{"compound": "hexagonal La2O3", "space_group": "P-3m1, No. 164", "system": "Al_{La}–Ge_{La} pair, charge 0, spin 1/2, about C1 symmetry, nucleus: La with 7 O at 2.38 to 2.80 Å, 5.42 Å from the atom with the most spin", "method": "HSE06", "remark": "this charge is never the stable one; the isotropic part lacks core polarization", "smallest-magnitude principal value of the ¹³⁹La hyperfine tensor [MHz]": 14.7, "lanthanum-139 principal hyperfine constant A_2 (second largest in magnitude) [MHz]": 14.9, "eigenvalue of the ¹³⁹La hyperfine interaction tensor with the largest absolute value [MHz]": 21.9}